GGA-PBEsol gives trigonal lanthanum lutetium oxide (space group P3m1) ((0001)-plane biaxial strain: +0.75%) an energy relative to the unstrained cell of 1.247 meV/atom and a mean in-plane stress, positive in tension of 2.033 GPa.